{"formula": "KSCN", "sg": "Pbcm", "xc": "r2SCAN+rVV10", "B0 [GPa]": 22}
{"formula": "ordered LiHf0.5Ti0.5Al2", "sg": "P4/mmm", "xc": "DFT (r2SCAN)", "B0 [GPa]": 73}
{"formula": "Cs4Rb8Cu12V7SbO32", "sg": "R3m", "xc": "DFT (r2SCAN)", "B0 [GPa]": 25}
{"formula": "Ca2Cd2ZrSi3O12", "sg": "I4_1/acd", "xc": "DFT (r2SCAN)", "B0 [GPa]": 151}